First-principles data

## cleavage of the Si–Ge bond by aqueous F⁻ in the SiH2(GeH3)-GeH3 cluster model of SiGe, no extra explicit H2O, [etchant] = 1 M, associative mechanism
DLPNO-CCSD(T)/CBS//B3LYP-D4 plus ωB97M-V/SMD solvation results
remark: this method missed its lab check; no saddle was found, so a constrained structure stands in for it; with so few waters the separated reactants lie too high, so the etchant seems too reactive
Gibbs free energy of the first transition state (Si-F bond formation) relative to the separated reactants at 25 °C: 23.7 kJ/mol
ΔG_TS2 relative to the free reactants (Si-Ge breaking, T = 25 °C): -10.7 kJ/mol

## P substituted at the Ta position in non-crystalline Ta50Si20N30, mean across local environments, one per site
r2SCAN results
remark: not checked against measurements; a learned potential made the glass; some hops don't start from their lowest state; sites were chosen for an easy hop of the host's atom
barrier to jump into a neighbouring Ta vacancy: 0.41 eV

## SiO2 on GaN(1-100), O atom (bonded to 1 Si at 1.60 Å and 1 Ga at 1.84 Å with an angle of 124°; 3.5 Å from the defect's centre; 0.7 Å into the amorphous SiO2 from the interface) at an N vacancy with added 2 H (charge 0; spin moment 1 μB; 0.3 Å into the amorphous SiO2 from the interface) in a stack
PBEsol ΔSCF on HSE06 geometries results
remark: atoms' shifts narrowly missed their lab check; one small model of the interface; atoms move off their sites; a lower structure may be missing
initial-state term of ΔE_B(O 1s) relative to the same atom in the defect-free model: 0.05 eV
O 1s ΔBE, final-state part (with defect minus without, same atom): -0.08 eV

## interstitial H near the interface of nitrided SiO2 on Si(110), 9.4 Å into the Si from interface 1, bonded to 2 Si at charge +1, bonded to 1 Si at charge -1
HSE06 results
remark: one site in one model; a metastable level; this method missed its lab check
E(+1/0) − E_V, with E_V of Si: 0.92 eV
CTL (+1/0) depth below the Si CBM: 0.21 eV
Fermi level above the amorphous SiO2 VBM at which charge states +1 and 0 have equal formation energy: 4.39 eV
E_CBM(a-SiO2) − ε(+1/0): 3.08 eV